At the PBEsol level, neutral antisite sulfur on the nickel sublattice (SNi) in trigonal NiS in #164 (36-atom supercell) shows a D(E) averaged from about 0.4 eV below to about 0.4 eV above E_F of 0.745 states/eV per atom.
According to HSE06+D3(BJ), the orthorhombic CdHg₂Te₃ (010) surface in #44 (13.8 Å thick) has a theoretical smallest valence-to-conduction band gap at the same k-point of 1.256 eV.
At the r2SCAN level, triclinic MgZn₃Cl₈ in #1 shows a mass density of 2.688 g/cc, a mean nearest-neighbour distance of 2.278 Å, a unit-cell edge length a of 6.163 Å, a lattice parameter b of 6.466 Å, a lattice parameter c of 7.814 Å and an average bond length from Zn to its 4 closest atoms of 2.275 Å.
At the PBE level, the rhombohedral TiRh (112̄0) surface in #166 (8.8 Å thick) shows a theoretical energy band gap of 0.00 eV. In the lab, bulk TiRh (phase not stated) shows a band gap of 0 eV (a metal, no gap).